Simulation summary

Formula & Space group & System & Method & Remark & Result \\
\hline
exchange reaction B(CH₃)₃(g) + Zn(C₂H₅)₂(g) → B(CH₂CH₃)(CH₃)₂(g) + Zn(C₂H₅)(CH₃)(g) & - & - & ωB97X-D3(BJ) & - & B–C internuclear separation for the new bond in the first-listed product 1.58 Å; Mayer bond order of the new B-C bond in the first product 1.11; Hirshfeld atomic charge of boron in product 1 0.20 e; Zn–C internuclear separation for the new bond in the second-listed product 1.94 Å; Zn-C Mayer BO (bond formed, product 2) 1.01; q_Hirshfeld(Zn) in product 2 0.48 e \\
cubic BAs & F-43m & interstitial Si, charge +2, no free-carrier scattering & r2SCAN + T-matrix and Boltzmann transport & this method missed its lab check on dopants that give free carriers & lattice thermal conductivity at 300 K for a defect concentration of 1 × 10¹⁷ cm⁻³ 1400 W/m-K; kL (300 K, defect conc. 1e18 cm⁻³) 1070 W/m-K; lattice thermal conductivity κl (300 K, 1e19 defects/cm³) 412 W/m-K; lattice thermal conductivity (LTC) with 1 × 10^20 defects/cm^3 at T = 300 K 134 W/m-K; lattice part of the thermal conductivity at 300 K with 1 × 10²¹ defects per cm³ 63.8 W/m-K \\
gas-phase protolysis Pt(MeCp)(CH3)3 + N2H4 → Pt(NH2NH)(MeCp)(CH3)2 + CH4 & - & - & ωB97M-V//ωB97X-D3(BJ) & this method missed its lab check on activation energies & enthalpy barrier at 298 K with respect to the free reactants on the singlet potential energy surface 178.2 kJ mol⁻¹ \\
CoB & Pnma & - & RPBE//rev-vdW-DF2 & not checked against measurements & harmonic formation free energy at 200 °C -0.372 eV per atom; harmonic formation free energy at 300 °C -0.372 eV per atom; harmonic formation free energy at 400 °C -0.371 eV per atom \\